We ran DFT-r2SCAN on SmAsO4 (I41/amd) and found that its phonon free energy at 50 K is 71 meV per atom, its phonon free energy at 100 K is 70 meV per atom, its phonon free energy at 200 K is 60 meV per atom, its phonon free energy at 298 K is 43 meV per atom, its phonon free energy at 600 K is -45 meV per atom and its phonon free energy at 1000 K is -215 meV per atom. We ran r2SCAN+U on rhombohedral NiFeO₃ (#146) and found that its phonon free energy at 50 K is 68 meV per atom, its phonon free energy at 100 K is 67 meV per atom, its phonon free energy at 200 K is 61 meV per atom, its phonon free energy at 298 K is 47 meV per atom, its phonon free energy at 600 K is -31 meV per atom and its phonon free energy at 1000 K is -189 meV per atom. We ran r2SCAN+U on Rb2FeF5 (Pnma) and found that its phonon free energy at 50 K is 40 meV per atom, its phonon free energy at 100 K is 36 meV per atom, its phonon free energy at 200 K is 18 meV per atom, its phonon free energy at 298 K is -10 meV per atom, its phonon free energy at 600 K is -136 meV per atom and its phonon free energy at 1000 K is -361 meV per atom. We ran DFT-r2SCAN on tetragonal Sr₂Cu₃O₄Cl₂ (#139) and found that its phonon free energy at 50 K is 46 meV per atom, its phonon free energy at 100 K is 43 meV per atom, its phonon free energy at 200 K is 28 meV per atom, its phonon free energy at 298 K is 4 meV per atom, its phonon free energy at 600 K is -111 meV per atom and its phonon free energy at 1000 K is -320 meV per atom. We ran DFT-r2SCAN on Cd4ZnO5 (I4) and found that its phonon free energy at 50 K is 43 meV per atom, its phonon free energy at 100 K is 40 meV per atom, its phonon free energy at 200 K is 25 meV per atom, its phonon free energy at 298 K is 1 meV per atom, its phonon free energy at 600 K is -114 meV per atom and its phonon free energy at 1000 K is -325 meV per atom. We ran DFT-r2SCAN on tetragonal ordered Mg₀.₅Hg₀.₅SiAs₂ (#82) and found that its phonon free energy at 50 K is 38 meV per atom, its phonon free energy at 100 K is 33 meV per atom, its phonon free energy at 200 K is 15 meV per atom, its phonon free energy at 298 K is -14 meV per atom, its phonon free energy at 600 K is -143 meV per atom and its phonon free energy at 1000 K is -373 meV per atom. When SrNi2V2O8 (I41cd) is calculated with r2SCAN+U, the phonon free energy at 50 K is 70 meV per atom, the phonon free energy at 100 K is 69 meV per atom, the phonon free energy at 200 K is 59 meV per atom, the phonon free energy at 298 K is 43 meV per atom, the phonon free energy at 600 K is -43 meV per atom and the phonon free energy at 1000 K is -212 meV per atom. When monoclinic PtTe₂F (#12) is calculated with r2SCAN+rVV10, the phonon free energy at 50 K is 27 meV per atom, the phonon free energy at 100 K is 22 meV per atom, the phonon free energy at 200 K is 0.0 meV per atom, the phonon free energy at 298 K is -34 meV per atom, the phonon free energy at 600 K is -180 meV per atom and the phonon free energy at 1000 K is -434 meV per atom. We ran r2SCAN+rVV10 on Y2Cl3 (C2/m) and found that its phonon free energy at 50 K is 31 meV per atom, its phonon free energy at 100 K is 27 meV per atom, its phonon free energy at 200 K is 9 meV per atom, its phonon free energy at 298 K is -20 meV per atom, its phonon free energy at 600 K is -153 meV per atom and its phonon free energy at 1000 K is -388 meV per atom. When monoclinic Sr₂Ca₃Sb₄ (#14) is calculated with r2SCAN+rVV10, the phonon free energy at 50 K is 21 meV per atom, the phonon free energy at 100 K is 15 meV per atom, the phonon free energy at 200 K is -12 meV per atom, the phonon free energy at 298 K is -50 meV per atom, the phonon free energy at 600 K is -210 meV per atom and the phonon free energy at 1000 K is -483 meV per atom. When monoclinic La₃AsO₃ (#12) is calculated with DFT-r2SCAN, the phonon free energy at 50 K is 39 meV per atom, the phonon free energy at 100 K is 36 meV per atom, the phonon free energy at 200 K is 18 meV per atom, the phonon free energy at 298 K is -9 meV per atom, the phonon free energy at 600 K is -133 meV per atom and the phonon free energy at 1000 K is -356 meV per atom. When SrSc(BO3)2 (R-3) is calculated with DFT-r2SCAN, the phonon free energy at 50 K is 84 meV per atom, the phonon free energy at 100 K is 83 meV per atom, the phonon free energy at 200 K is 72 meV per atom, the phonon free energy at 298 K is 55 meV per atom, the phonon free energy at 600 K is -30 meV per atom and the phonon free energy at 1000 K is -194 meV per atom.